Simulation summary

Within PBE, Sr2TiSnO6 (space group P4/mmm) is found to have a compression modulus of 155 GPa.
Within MACE-MPA-0 (machine-learned potential), ordered GaP0.5As0.5 (space group F-43m, No. 216) is found to have a heat of formation of -0.39 eV atom⁻¹.
Within LDA, a two-dimensional crystal of ordered ReS1.5Se0.5 is found to have a DOS within ~0.2 eV of EF of 0.255 states/eV per atom.
Ca3SbPO8 (space group R3m) was studied in PBEsol, where its V/N equals 13.0 Å3/atom.